r²SCAN gives W (Im-3m) (remark: not checked against measurements) a squared Drude plasma energy of 56.2 eV². RPBE predicts that In1 Ir1 Li2 (F-43m) (remark: not checked against measurements) has a squared Drude plasma energy of 32.9 eV². r2SCAN + SOC predicts that Ti$_{2}$InC MAX phase (remark: not checked against measurements) has a squared Drude plasma energy (along a) of 17.9 eV² and a squared Drude plasma energy (along c) of 3.23 eV². PBEsol predicts that Be1 Ta2 (I4/mcm) (remark: not checked against measurements) has a squared Drude plasma energy (along a) of 15.4 eV² and a squared Drude plasma energy (along c) of 27.0 eV². PBEsol gives D022 Al3Ti (I4/mmm) (D022 structure) (remark: not checked against measurements) a squared Drude plasma energy (along a) of 19.2 eV² and a squared Drude plasma energy (along c) of 15.9 eV². RPBE gives Ca1 Cu5 (P6/mmm) (remark: not checked against measurements) a squared Drude plasma energy (along a) of 28.2 eV² and a squared Drude plasma energy (along c) of 61.8 eV². r²SCAN predicts that Cu2Cd Laves phase (P63/mmc) (remark: not checked against measurements) has a squared Drude plasma energy (along a) of 52.7 eV² and a squared Drude plasma energy (along c) of 41.7 eV². r2SCAN + SOC predicts that Ta2AlC MAX phase (P63/mmc) (remark: not checked against measurements) has a squared Drude plasma energy (along a) of 32.7 eV² and a squared Drude plasma energy (along c) of 4.82 eV². r²SCAN predicts that TiRh3 (Pm-3m) (remark: not checked against measurements) has a squared Drude plasma energy of 38.3 eV². r²SCAN predicts that V$_{2}$AlC MAX phase (remark: not checked against measurements) has a squared Drude plasma energy (along a) of 22.8 eV² and a squared Drude plasma energy (along c) of 5.18 eV². PBEsol gives L12 Ni$_{3}$Si (remark: not checked against measurements) a squared Drude plasma energy of 3.35 eV². r²SCAN gives alpha-ThSi2-type LaSi$_{2}$ (I4$_{1}$/amd) (remark: not checked against measurements) a squared Drude plasma energy (along a) of 25.8 eV² and a squared Drude plasma energy (along c) of 22.9 eV².